Computed values

Crystal, Symmetry, Theory, Mean nearest-neighbour (NN) distance of tin for a coordination number of 5 [Å]
ordered CaAg₂Sn₀.₅Ge₁.₅, No. 38, DFT-r2SCAN, 2.731